Computed values

Ca2RuBr6 (P-31m)
functional: the Bethe-Salpeter equation (on r2SCAN's bands)
lowest singlet exciton binding energy from the Bethe–Salpeter equation: 1.758 eV
singlet–triplet exchange splitting of the lowest exciton: 469.0 meV

AlGeSe (P2/m)
functional: a calculation of effective masses (r2SCAN on HSE06+D3's structure, without spin-orbit coupling)
minimum eigenvalue of the hole effective-mass tensor: 0.11 m₀
hole effective mass in the heaviest direction: 49.02 m₀
energy separation between the highest and second-highest valence bands at the VBM k-point: 0.71 eV
smallest vertical gap to the next band up among states near the conduction band edge: 0.49 eV
smallest energy separation to the next band among states near the valence band maximum: 0.23 eV

HfCdBi2O6 (R3)
functional: HSE06
ΔEf: -1.79 eV/atom

CdAg4Sr (P-6m2)
functional: r2SCAN
V/N: 22.3 Å³ per atom

Th2AsS (P4/mmm)
functional: phonons alone in r2SCAN, at 300 K
r2SCAN electron mean free path at 300 K: 7.6 nm

PbCl2 (P4/nmm)
functional: r2SCAN
magnetic moment: 0.00 μB/atom

Heusler SnPd2Lu
functional: r2SCAN
solar absorption efficiency of a flat surface: 43 %
plasmonic figure of merit −ε′/ε″ at 633 nm: 0.46
optical reflectivity at a wavelength of 633 nm: 62 %
luminous transmittance in daylight (10 nm film): 34 %
polarization contrast in reflectance at 633 nm: 0 points
mean imaginary relative permittivity ε″ due to interband transitions in the 800–2500 nm range: 23.0

RhNa3Si (P-6m2)
functional: r2SCAN
solar absorption efficiency of a flat surface: 31 %
plasmonic figure of merit −ε′/ε″ at 633 nm: 1.47
optical reflectivity at a wavelength of 633 nm: 67 %
luminous transmittance in daylight (10 nm film): 55 %
polarization contrast in reflectance at 633 nm: 26 points
mean imaginary relative permittivity ε″ due to interband transitions in the 800–2500 nm range: 9.2

SnLaSbO6 (P312)
functional: a calculation of effective masses (r2SCAN on HSE06's structure, without spin-orbit coupling)
mean hole effective mass mh*: 4.27 m₀
conduction-band density of states effective mass: 0.47 m₀
minimum directional electron effective mass: 0.44 m₀
maximum directional electron effective mass: 0.55 m₀
CB to CB+1 separation ΔE at the CBM k-point: 1.49 eV
hole DOS mass: 14.11 m₀

Cd2Sb3I (C2/c)
functional: r2SCAN+rVV10
crystal density: 6.02 g/cm3
energy relative to the most stable decomposition products: -5 meV atom⁻¹
cohesive energy Ec: 2.31 eV/atom

Sc2Se3 (C2/m)
functional: r2SCAN
low-frequency dielectric constant: 22.6

Rh3LuH8 (Pm-3m)
functional: r2SCAN
density of states at the Fermi level: 0.13 per eV per atom

Mg2NiH4 (P-421c), carriers: electrons
functional: a calculation of masses (PBEsol's bands fitted to HSE06's, without spin-orbit coupling)
smallest HSE06 direct gap between the first and second conduction bands near the band edge: 0.00 eV

BiYb2 (I4/mmm)
functional: a learned potential, quasi-harmonic to first order, on a structure that the potential relaxed and DFT didn't
αL (directional avg., 300 K, ML potential): 16.8 ppm/K
MLIP-predicted mode-averaged Gruneisen parameter at T = 300 K: 1.35
(∂P/∂T)_V at 300 K from a machine-learned interatomic potential: 1.75 MPa/K
axial thermal expansivity along a at T = 300 K using a machine-learned force field: 18.5 ppm/K
coefficient of thermal expansion in the b direction at 300 K calculated with a machine learning interatomic potential: 18.5 ppm/K
thermal expansion coefficient along the c axis at 300 K from a machine-learned potential: 13.3 ppm/K

Ru2TaLi (Fm-3m)
functional: r2SCAN
ΔEf: -0.21 eV/atom

BiAuZr6 (Pm-3)
functional: r2SCAN
calculated band gap: 0.00 eV

cubic perovskite MoPbO3 (Pm-3m)
functional: r2SCAN
ΔEf: -1.71 eV/atom

calcium bismuthide (Ca3Bi2) (P-3m1)
functional: r2SCAN
V/N: 35.8 Å³ per atom

rubidium dichloroiodide (RbICl2) (P21/c)
functional: r2SCAN+rVV10
crystal density: 3.47 g/cm3
energy relative to the most stable decomposition products: 16 meV atom⁻¹
cohesive energy Ec: 2.54 eV/atom

RhCoLi2S4 (P2/m)
functional: r2SCAN
crystal density: 4.21 g/cm3
energy relative to the most stable decomposition products: 5 meV atom⁻¹
cohesive energy Ec: 4.07 eV/atom

defect chalcopyrite Hg2GeSe4
functional: HSE06
magnetic moment: 0.00 μB/atom

NiCaC (P4/mmm)
functional: r2SCAN
V/N: 16.0 Å³ per atom

gallium phosphide (GaP), (110) surface
functional: r2SCAN
surface energy: 0.91 J/m2
experiment: surface energy = 1.9 J/m² (zinc-blende, (110) face)

Sr3KSiCl3 (Pm-3m)
functional: r2SCAN+rVV10
calculated band gap: 0.23 eV

PbZr3 (Cmcm)
functional: PBEsol
phonon-limited resistivity along the most conductive direction at 300 K: 50.39 μΩ-cm
ρ_max/ρ_min over crystal directions: 1.36
ρph(77 K) from Ziman's resistivity formula: 10.36 μΩ-cm
temperature coefficient of the phonon-limited resistivity at 300 K: 0.35 % per K
τ_Drude(300 K): 9.1 fs
plasma frequency (PBEsol): 3.01 eV

Al2CoZr6 (P-62m)
functional: r2SCAN
crystal density: 6.04 g/cm3
energy relative to the most stable decomposition products: 9 meV atom⁻¹
cohesive energy Ec: 5.45 eV/atom
density of states at the Fermi level: 0.99 per eV per atom
experiment: density = 6.08 g/cm³ (β1-K2UF6 type, X-ray density, X-ray powder diffraction)

sodium hexanitroiridate(III) (Na3Ir(NO2)6) (R-3m)
functional: r2SCAN
ΔEf: -0.75 eV/atom

Zr2Se3S (R-3m)
functional: G0W0 with spin-orbit coupling
calculated band gap: 0.89 eV

carbon nitride (C3N4) (P-6m2)
functional: r2SCAN+rVV10
ΔEf: 0.30 eV/atom

MgZr4C3 (R-3m)
functional: PBEsol
temperature coefficient of the phonon-limited resistivity at 300 K: 0.45 % per K

AuCu2Ir3Ti2 (P4/mmm)
functional: the learned potential PET-MAD, at its own relaxed structure and not DFT's
volume after relaxation with a machine learning potential: 14.45 Å³ per atom
MLFF-predicted E_form after MLFF relaxation: -0.534 eV/atom
MLIP energy above competing phases (MLIP-relaxed structures): 63 meV atom⁻¹

Bi2YLi3 (P-3m1)
functional: r2SCAN+rVV10
crystal density: 6.53 g/cm3
energy relative to the most stable decomposition products: -18 meV atom⁻¹
cohesive energy Ec: 3.19 eV/atom